Computed values

InGa3N4 (space group Cm) by derived from a search for surface states (r2SCAN+rVV10) (remark: may differ on a face or cut of like energy) → share of the crystal's semilocal gap that the face keeps 49 %
CdSb2O6 (space group P-31m) by derived from a search for surface states (r2SCAN) → share of the crystal's semilocal gap that the face keeps 91 %
Ba2YAlTe5 (space group Cmc21) by derived from a search for surface states (r2SCAN+rVV10) → share of the crystal's semilocal gap that the face keeps 51 %
Bi2Te2O7 (space group C2/m) by derived from a search for surface states (r2SCAN) → share of the crystal's semilocal gap that the face keeps 99 %